Task: estimate the r2SCAN+U shifted to the HSE06 gap result for InVF3 in Pm-3m.
Answer: α at 589 nm (direct transitions only) 0.00 per μm and theoretical maximum power conversion efficiency of a 0.5 μm thick solar cell from direct absorption 4.6 %

Task: estimate the r2SCAN+rVV10 shifted to the HSE06 gap result for Y2MgSe4 in Fd-3m.
Answer: α at 589 nm (direct transitions only) 0.00 per μm and theoretical maximum power conversion efficiency of a 0.5 μm thick solar cell from direct absorption 4.7 %

Task: estimate the r2SCAN shifted to the HSE06 gap result for half-Heusler LuNiSb in F-43m.
Answer: α at 589 nm (direct transitions only) 37 per μm and theoretical maximum power conversion efficiency of a 0.5 μm thick solar cell from direct absorption 2.5 %

Q: What does r2SCAN shifted to the HSE06 gap give for Pd2Cm2O7 in Fd-3m?
A: The α at 589 nm (direct transitions only) is 13 per μm and the theoretical maximum power conversion efficiency of a 0.5 μm thick solar cell from direct absorption is 29.3 %.

Task: estimate the r2SCAN shifted to the HSE06 gap result for MgTiRhIn in F-43m.
Answer: α at 589 nm (direct transitions only) 92 per μm and theoretical maximum power conversion efficiency of a 0.5 μm thick solar cell from direct absorption 11.3 %

Task: estimate the r2SCAN shifted to the HSE06 gap result for Ra2ScOsO6 in Fm-3m.
Answer: α at 589 nm (direct transitions only) 0.25 per μm and theoretical maximum power conversion efficiency of a 0.5 μm thick solar cell from direct absorption 9.3 %

Task: estimate the r2SCAN shifted to the HSE06 gap with spin–orbit coupling result for double perovskite Cs2BiCuCl6 in Fm-3m.
Answer: α at 589 nm (direct transitions only) 0.00 per μm and theoretical maximum power conversion efficiency of a 0.5 μm thick solar cell from direct absorption 9.9 %

Task: estimate the r2SCAN shifted to the HSE06 gap with spin–orbit coupling result for Cs2LiAsI6 in Fm-3m.
Answer: α at 589 nm (direct transitions only) 0.00 per μm and theoretical maximum power conversion efficiency of a 0.5 μm thick solar cell from direct absorption 15.0 %

Task: estimate the r2SCAN shifted to the HSE06 gap result for Li2ZnGe in F-43m.
Answer: α at 589 nm (direct transitions only) 49 per μm and theoretical maximum power conversion efficiency of a 0.5 μm thick solar cell from direct absorption 3.3 %

Q: What does r2SCAN shifted to the HSE06 gap give for half-Heusler HfRhSb?
A: The α at 589 nm (direct transitions only) is 0.00 per μm and the theoretical maximum power conversion efficiency of a 0.5 μm thick solar cell from direct absorption is 11.6 %.

Q: What does r2SCAN+rVV10 shifted to the HSE06 gap give for ordered In0.875Al0.125P in F-43m?
A: The α at 589 nm (direct transitions only) is 3.5 per μm and the theoretical maximum power conversion efficiency of a 0.5 μm thick solar cell from direct absorption is 26.9 %.

Q: What does r2SCAN shifted to the HSE06 gap give for cubic antiperovskite Mg3SbN?
A: The α at 589 nm (direct transitions only) is 7.1 per μm and the theoretical maximum power conversion efficiency of a 0.5 μm thick solar cell from direct absorption is 26.6 %.

Task: estimate the r2SCAN shifted to the HSE06 gap result for Ge3P4 in P-43m.
Answer: α at 589 nm (direct transitions only) 12 per μm and theoretical maximum power conversion efficiency of a 0.5 μm thick solar cell from direct absorption 19.2 %

Q: What does r2SCAN+U shifted to the HSE06 gap give for CaMn3Sn4O12 in Im-3?
A: The α at 589 nm (direct transitions only) is 0.26 per μm and the theoretical maximum power conversion efficiency of a 0.5 μm thick solar cell from direct absorption is 9.8 %.

Task: estimate the r2SCAN shifted to the HSE06 gap with spin–orbit coupling result for Bi2MgSe4 in Fd-3m.
Answer: α at 589 nm (direct transitions only) 23 per μm and theoretical maximum power conversion efficiency of a 0.5 μm thick solar cell from direct absorption 16.3 %

Task: estimate the r2SCAN shifted to the HSE06 gap result for RhSbS in P213.
Answer: α at 589 nm (direct transitions only) 7.7 per μm and theoretical maximum power conversion efficiency of a 0.5 μm thick solar cell from direct absorption 20.8 %